{"compound": "C2H8BrN", "space_group": "C2/m", "method": "r²SCAN+D3(BJ)", "remark": "doubtful", "hole mass (harmonic mean over directions) [m_e]": 1.960}